* antipolar orthorhombic (Pbca) HfO2 with Be on 3.12% of the cation sites and compensating vacancies on 1.56% of the O sites, clamped to the polar phase's (111) plane at -2% biaxial strain, in its own lowest orientation, one quasi-random Hf31BeO63 cell: HSE06 on r²SCAN+rVV10 geometries (remark: not checked against measurements) calculated band gap (counting any defect levels) 5.2 eV